Crystal & Symmetry & Case & Theory & Remark & Result & experiment \\
\hline
zircon-type hafnium silicate & - & - & DFT (r2SCAN) & - & bulk modulus 237 GPa & - \\
Ta₃HfC₂ & Pm & - & DFT (r2SCAN) & - & volume 14.3 Å³ per atom & - \\
Al₂GaNi₂ & P3̄m1 & - & DFT (r2SCAN) & - & density 5.94 g/cm³; energy above competing phases -8 meV/atom; cohesive energy 4.45 eV/atom; states at Fermi level 0.23 per eV per atom & - \\
ordered HgAs₁.₅P₀.₅(013) surface & P2₁2₁2₁ & - & DFT (r2SCAN) & may be polar & surface energy 0.40 J/m² & - \\
CoZn3 & P-6m2 & double counting: fixed, bands: r2scan, kelvin: 600 & r2SCAN+DMFT at 600 K with a fixed double counting, paramagnetic, with an assumed rate for phonons & with mostly assumed scattering & resistivity at 600 K by DMFT 25 μΩ cm & - \\
Ti₃Li₄S₈ & R3̄m & - & DFT (r2SCAN) & - & shear modulus 34 GPa; Young's modulus 84 GPa & - \\
In₅ScSe₃S₆ & P6₃cm & - & r2SCAN+rVV10 & - & energy of formation -0.92 eV per atom & - \\
LaTe₃S & P2₁/m & nonmagnetic calculation & r2SCAN+rVV10 & - & theoretical band gap 0.00 eV & - \\
aluminum sulfide & Cmc2₁ & - & hybrid DFT (HSE06) & - & theoretical least direct gap 4.64 eV; density 2.22 g/cm³; energy above competing phases 17 meV/atom & Al2S3 (P61): band gap 4.1 eV; Al2S3 (wurtzite): density 2550 kg/m³ \\
Cr₂Zn₂NaO₁₀H₃ & C2/m & - & hybrid DFT (HSE06) & - & theoretical band gap 3.64 eV & - \\
SrB₄S₇ & Pmn2₁ & - & DFT (r2SCAN) & - & electronic permittivity by r2SCAN 5.92 & - \\
Ta₂Ti₄O₁₃ & Ima2 & - & r2SCANh & - & net moment 0.00 μB per atom & - \\
ScHf₃B₂BiS & P3m1 & spin-orbit: if heavy & Ziman's formula (on r2SCAN's electron-phonon coupling, with PBEsol's spin-orbit correction) & - & rise of the phonon-limited resistivity with temperature at 300 K in r2SCAN, with any correction for spin-orbit coupling 0.390 % per K & - \\
Cs₄Al₂O₆(401) surface & C2/m & - & DFT (r2SCAN) & - & surface energy 0.46 J/m² & - \\
AlZn₃Au₄ & R3̄m & - & DFT (r2SCAN) & - & volume 15.7 Å³ per atom & - \\
Zn₂Pt₃Ba(112̄1) surface & P6/mmm & - & r2SCAN+rVV10 & - & surface energy 1.43 J/m² & - \\
MnCs₆O₄ & P6₃mc & - & r2SCAN+U & - & volume 26.3 Å³ per atom & - \\
SnMgP₂ & P4₁2₁2 & wavelength: 470, thickness: 500, diameter: 20, bias: 1.2, gap: HSE06, bands: semilocal & HSE06, with r2SCAN's spin-orbit correction & - & theoretical band gap in the photodiode 1.93 eV & - \\
Cu₃Ni & Pm3̄m & - & DFT (r2SCAN) & - & net moment 0.00 μB per atom & - \\
Cu₇K₅O₆ & Immm & temperature: 300 & Boltzmann equation in PET-MAD, on a structure that the potential relaxed and DFT didn't & - & share of the lattice thermal conductivity that is tunnelling between modes at 300 K by the Boltzmann equation in a learned potential 30.72 %; share of the heat-carrying phonons' scattering that is by four-phonon collisions at 300 K by the Boltzmann equation in a learned potential 13.5 %; free path beyond which half of the heat is carried at 300 K by the Boltzmann equation in a learned potential 10.8 nm; lattice thermal conductivity along a at 300 K by the Boltzmann equation in a learned potential 0.92 W/(m K); lattice thermal conductivity along b at 300 K by the Boltzmann equation in a learned potential 0.63 W/(m K); lattice thermal conductivity along c at 300 K by the Boltzmann equation in a learned potential 0.65 W/(m K) & - \\
Ag3VS4 & P-43m & - & hybrid DFT (HSE06) & - & theoretical least direct gap 1.97 eV & - \\
ZnAlAsTe & Pmn21 & - & DFT (r2SCAN) & - & energy of formation -0.56 eV per atom & - \\
strontium titanate(112̄0) surface & R3̄c & - & DFT (r2SCAN) & - & surface energy 1.18 J/m² & - \\
CaPd3Se4 & Pm-3n & - & DFT (r2SCAN) & - & mean linear thermal expansion at 300 K in the full quasi-harmonic approximation by r2SCAN 9.7 10⁻⁶/K; share of the positive part of the expansion at 300 K that modes with a negative Grüneisen parameter cancel, by r2SCAN 7 %; estimated high-temperature thermal pressure coefficient by r2SCAN 2.49 MPa/K & - \\